Calculated properties

detailed balance with unit sticking on optB88-vdW//rev-vdW-DF2 predicts that Al(CH3)2F adsorbed on the Al-terminated Ni2Al3(10-11) surface (remark: the same calculation in rev-vdW-DF2 missed its lab check on binding energies) has a log10 of the desorption rate constant in s⁻¹ at 200 °C of -1.7, a log10 of the desorption rate constant in s⁻¹ at 300 °C of 1.6 and a log10 of the desorption rate constant in s⁻¹ at 400 °C of 3.8.
detailed balance with unit sticking on optB88-vdW//rev-vdW-DF2 gives CH2CHNH2 adsorbed on the Al-terminated NiAl(100) surface (remark: the same calculation in rev-vdW-DF2 missed its lab check on binding energies) a log10 of the desorption rate constant in s⁻¹ at 200 °C of -9.0, a log10 of the desorption rate constant in s⁻¹ at 300 °C of -4.2 and a log10 of the desorption rate constant in s⁻¹ at 400 °C of -0.9.
detailed balance with unit sticking on r2SCAN+rVV10//rev-vdW-DF2 predicts that CH3CHO on the Al/Ru-terminated (110) surface of RuAl (remark: the same calculation in rev-vdW-DF2 missed its lab check on binding energies; the slab's lower magnetic state isn't used) has a log10 of the desorption rate constant in s⁻¹ at 200 °C of -1.4, a log10 of the desorption rate constant in s⁻¹ at 300 °C of 2.0 and a log10 of the desorption rate constant in s⁻¹ at 400 °C of 4.3.
detailed balance with unit sticking on optB88-vdW//rev-vdW-DF2 predicts that Al(CH3)2I adsorbed on Al-terminated D023-ZrAl3(110) (remark: the same calculation in rev-vdW-DF2 missed its lab check on binding energies; some starts fell apart, so it may be short-lived) has a log10 of the desorption rate constant in s⁻¹ at 200 °C of 3.6, a log10 of the desorption rate constant in s⁻¹ at 300 °C of 6.1 and a log10 of the desorption rate constant in s⁻¹ at 400 °C of 7.8.
detailed balance with unit sticking on rev-vdW-DF2 gives NH3 on η2-CuAl(001) with mixed Al/Cu termination (cell axes ordered b < c < a) (remark: this method missed its lab check on binding energies) a log10 of the desorption rate constant in s⁻¹ at 200 °C of 4.6, a log10 of the desorption rate constant in s⁻¹ at 300 °C of 6.4 and a log10 of the desorption rate constant in s⁻¹ at 400 °C of 7.7.